First-principles data

| Compound | Space group | Theory | Remark | Energy of mixing ΔE_mix (reference states: ZnSiO3 and MgSiO3, both in space group Ibam) [meV per atom] |
|---|---|---|---|---|
| MgZnSi2O6 | I222 | HSE06 | doubtful: it includes the strain energy of another functional's geometry | -3.702 |